Simulation summary

Q: What does r2SCAN+rVV10 give for SnIn<sub>4</sub>Se<sub>8</sub> [P-4]?
A: The bulk modulus B is 29 GPa.